First-principles data

Crystal; Space group; System; Theory; Remark; Result; observed
In2AlPSbAs; Pm, monoclinic; -; r²SCAN+rVV10; -; "reciprocal of the direction-averaged inverse hole effective mass 0.114 m0; median optical transition energy 3.947 eV"; -
TiSiC2; P-4m2, tetragonal; -; r2SCAN; -; reciprocal of the direction-averaged inverse hole effective mass 0.742 m0; -
CrPS3Te; C2/m; sheet, 1 layer; rVV10; doubtful; reciprocal of the direction-averaged inverse hole effective mass 3.135 m0; -
BaY2O4 (barium yttrium oxide); Fd-3m, cubic; -; PBEsol; -; "reciprocal of the direction-averaged inverse hole effective mass 1.380 m0; Hill-averaged shear modulus GH 34.02 GPa; aggregate Young's modulus Y (VRH) 92.73 GPa; elastic stiffness constant C11 139.9 GPa; elastic stiffness constant C12 99.09 GPa; elastic stiffness constant C44 47.88 GPa"; BaY2O4 (orthorhombic, Pnma): Young's modulus = 108 GPa
RbLiH2Br2Cl2; C2, monoclinic; -; PBEsol+D3; -; "reciprocal of the direction-averaged inverse hole effective mass 1.380 m0; Hill-averaged shear modulus GH 5.51 GPa; aggregate Young's modulus Y (VRH) 14.75 GPa; highest Γ-point phonon frequency of the simulation cell 1283 1/cm; formation energy referenced to the I222 phases of RbLiH2Cl4 and RbLiH2Br4 1.510 meV per atom; Voigt-Reuss-Hill Poisson ratio ν_VRH 0.338"; -
In5Cl3I2; C2/m, monoclinic; -; PBEsol; doubtful: it relaxed to a cell whose proportions differ from the given one's by over 8%; "reciprocal of the direction-averaged inverse hole effective mass 0.284 m0; Hill-averaged shear modulus GH 3.67 GPa; aggregate Young's modulus Y (VRH) 10.11 GPa; Voigt-Reuss-Hill Poisson ratio ν_VRH 0.377; isotropic aggregate VP 1.994 km/s"; -
PbSb2O6-type calcium metaantimonate; P-31m, trigonal; -; SCAN; -; reciprocal of the direction-averaged inverse hole effective mass 3.253 m0; -
Li2AgAsSeS3; Cm, monoclinic; -; PBEsol; -; "reciprocal of the direction-averaged inverse hole effective mass 1.345 m0; Hill-averaged shear modulus GH 12.49 GPa; aggregate Young's modulus Y (VRH) 33.90 GPa; highest Γ-point phonon frequency of the simulation cell 416.6 1/cm; formation energy referenced to the I-42m phases of Li2AgAsS4 and Li2AgAsSe4 0.961 meV per atom; Voigt-Reuss-Hill Poisson ratio ν_VRH 0.357"; -